DFT results

| Formula | Symmetry | Case | Method | Remark | Result |
|---|---|---|---|---|---|
| alpha-quartz SiO<sub>2</sub> | - | (Mg<sub>Si</sub>–F<sub>O</sub>) defect complex, charge 0, spin 1/2, about C1 symmetry, nucleus: O with 2 Si at 1.60 to 1.63 Å, 2.54 Å from the atom with the most spin | PBEsol on HSE06 geometries | HSE06, which gave the structure, may spread the hole too far | a<sub>iso</sub>(¹⁷O) -0.35 MHz; anisotropic ¹⁷O hyperfine coupling constant b (A∥ = a + 2b) -9.54 MHz; ¹⁷O quadrupole coupling constant -4.85 MHz; Voronoi atomic spin population ρ 0.056 electrons |
| monoclinic HfO<sub>2</sub> | P2<sub>1</sub>/c | point defect Mo<sub>i</sub>, charge +3, spin 1/2, about C1 symmetry, nucleus: O with 3 Hf at 2.12 to 2.38 Å and 1 Mo at 2.15 Å, 2.15 Å from the atom with the most spin | r²SCAN on HSE06 geometries | in a test radical the isotropic part was over 25% off the all-electron value | a<sub>iso</sub>(¹⁷O) -2.71 MHz; anisotropic ¹⁷O hyperfine coupling constant b (A∥ = a + 2b) -3.73 MHz |
| InGaZnO4 | P2/m | N on O's site next to a vacancy of Zn, Ga and Zn ordered in rows, charge -2, spin 1/2, on the O site with 2 Ga and 2 Zn at a mean 2.03 Å, about Cs symmetry, nucleus: O with 1 Ga at 2.06 Å and 3 In at 2.18 to 2.20 Å, 2.79 Å from the atom with the most spin, mean of 2 alike | PBEsol on HSE06 geometries | - | a<sub>iso</sub>(¹⁷O) -6.83 MHz; anisotropic ¹⁷O hyperfine coupling constant b (A∥ = a + 2b) -4.89 MHz; ¹⁷O quadrupole coupling constant -0.70 MHz; Voronoi atomic spin population ρ 0.028 electrons |
| α-Al<sub>2</sub>O<sub>3</sub> | R-3c | point defect Cu<sub>i</sub>, charge +2, spin 1/2, about Ci symmetry, nucleus: O with 4 Al at 1.89 to 2.08 Å and 1 Cu at 2.06 Å, 2.06 Å from the atom with the most spin, mean of 2 alike | DD-PBE0 on HSE06 geometries | - | a<sub>iso</sub>(¹⁷O) 4.17 MHz; anisotropic ¹⁷O hyperfine coupling constant b (A∥ = a + 2b) -0.63 MHz; ¹⁷O quadrupole coupling constant 2.05 MHz; Voronoi atomic spin population ρ -0.005 electrons |
| monoclinic ZrO<sub>2</sub> | P2<sub>1</sub>/c | (O<sub>i</sub>–O<sub>i</sub>) defect complex, charge +1, spin 1/2, about C1 symmetry, nucleus: O with 1 O at 1.45 Å and 3 Zr at 2.14 to 2.37 Å, part of the defect, 3.83 Å from the atom with the most spin | r²SCAN on HSE06 geometries | in a test radical the isotropic part was over 25% off the all-electron value | a<sub>iso</sub>(¹⁷O) 0.62 MHz; anisotropic ¹⁷O hyperfine coupling constant b (A∥ = a + 2b) -0.16 MHz |